Simulation summary

Formula	Symmetry	Functional	Density of states N(E) averaged over approximately EF ± 0.4 eV [states/eV per atom]
PrAg7O12	Im-3	DFT-PBEsol	0.343